Calculated properties

1. RuB2, (100) film, about 7 Å thick, with Ir for the outermost Ru: r2SCAN+rVV10 vacuum work function 5.33 eV
2. W (Im-3m), (111) surface, 16.4 Å film: DFT (PBEsol) surface energy 3.81 J/m^2; vs experiment: W (Im-3m): mean surface energy 2.8 J/m² (crystal-vapor)